Simulation summary

At the LAK on r2SCAN geometries level, a Zn atom (neighbours O at 1.95, 2.04 and 2.05 Å; H at 1.61 Å; nearest metal Zn at 2.75 Å; 1.61 Å from the defect) at an O vacancy holding two H (charge 0; as two H on metals; the missing O was bonded to 3 Zn; nearest metals Zn at 1.6 Å, Zn at 2.1 Å, Zn at 2.3 Å, Zn at 3.1 Å and In at 3.7 Å) in InGaZnO4 (amorphous, quench rate = 270 K/ps) (remark: such values missed their lab check; a learned potential made the glass; the sign means little, as η is near 1) shows a ⁶⁷Zn C_Q of 13.6 MHz and an asymmetry ηQ of the quadrupole coupling tensor of 0.97.